DFT results

Task: estimate the DFT (PBEsol) result for La2Dy2Ge2O (I4/mmm).
Answer: magnetic moment 1.23 μB/atom

Task: estimate the PET-OMat-S (machine-learned potential) result for Au2Ag2SnBi (Cmcm).
Answer: bulk modulus 77 GPa

When BS (rhombohedral (r-BS), R-3m) is measured, the optical gap is 3.1 eV (powder, absorption onset at 400 nm, p-type, UV-vis absorption).
Q: What does DFT-LDA give for BS (No. 186)?
A: The theoretical band gap is 0.00 eV.

Task: estimate the Hartree-Fock result for AgAsO₄Zn (No. 82).
Answer: volume 16.1 Å³/atom

Task: estimate the WC result for Ag₆Ba₂In (No. 164).
Answer: formation energy -0.18 eV/atom

Task: estimate the HSE06+D3(BJ) result for PtNO2F6 (Cmmm) (+0.8% uniaxial strain along [010]).
Answer: largest spin moment on one atom 0.572 μB

Task: estimate the B1WC result for cubic HgTe (No. 216) (-3% biaxial strain parallel to (110), zero out-of-plane strain).
Answer: energy relative to the unstrained cell 21.65 meV/atom and mean in-plane stress, positive in tension -3.503 GPa

Q: What does PET-OMat-S (machine-learned potential) give for AsNiZn (No. 129)?
A: The lowest optical phonon at the zone centre (negative if imaginary) is 91.44 cm⁻¹.

Q: What does r2SCAN meta-GGA give for Mg4PbP2As2 (P4/mmm)?
A: The formation energy is -0.34 eV/atom.

Task: estimate the DFT (PBEsol) result for AgCaPb₂ (No. 129) (remark: doubtful).
Answer: density of states within about 0.2 eV of the Fermi level 0.545 states/eV per atom

Q: What does MACE-MPA-0 (machine-learned potential) give for HfS₈Se₂Sn₄ (No. 156) (remark: doubtful: it includes the strain energy of another functional's geometry)?
A: The formation energy is -0.58 eV/atom.

Task: estimate the r²SCAN+rVV10 result for CeCoSi (P4/nmm) (+1.5% uniaxial strain along [001]).
Answer: magnetic moment 0.41 μB/atom

Task: estimate the HISS result for Ti2Nb2CrN5 (R-3m) (R-3m order with 14% unlike pairs).
Answer: largest spin moment on one atom 2.483 μB

Q: What does MACE-MPA-0 (machine-learned potential) give for HfNbO₆Sr₂ (No. 123) (remark: without LO-TO splitting)?
A: The highest zone-center phonon is 689 cm-1.

Q: What does PET-OMat-S (machine-learned potential) give for Au₅PdZn₄ (No. 65)?
A: The lowest optical phonon at the zone centre (negative if imaginary) is 49.76 cm⁻¹.

Task: estimate the r2SCAN meta-GGA result for ordered Cd₀.₈Zn₀.₂Se (No. 166).
Answer: formation energy -0.61 eV/atom